Within HSE06, a fluorine atom occupying a sulfur lattice site in cubic zinc sulfide is found to have a distance from the F atom to its nearest neighbour, Zn (charge +1) of 2.04 Å, a displacement of the F atom from the lattice site (charge +1) of 0.45 Å, a distance from the F atom to its nearest neighbour, Zn (charge -1) of 1.97 Å and a displacement of the F atom from the lattice site (charge -1) of 1.18 Å.